Simulation summary

Calculations on LuIn₃Al₄O₁₂ (R3) with DFT-PBEsol yield an E_mix (ref. LuAlO₃ and InAlO₃, both R3c) of 6.400 meV atom⁻¹.